GGA-PBEsol gives ScCuGa2 (space group #63) a D(E) averaged from about 0.2 eV below to about 0.2 eV above EF of 0.427 states/eV per atom, an isotropic shear modulus μ (Hill approximation) of 60.37 GPa, a Young's modulus E in the Hill approximation of 152.2 GPa, a Poisson's ratio from the Hill-averaged bulk and shear moduli of 0.260, a polycrystalline P-wave velocity of 5.310 km s⁻¹ and a speed of sound (shear waves, polycrystal) of 3.023 km s⁻¹.
HSE06+D3(BJ) predicts that Hf2NbS5Te (space group #8) (uniaxial [100] strain of -1.5%) has a D(E) averaged from about 0.2 eV below to about 0.2 eV above EF of 0.269 states/eV per atom.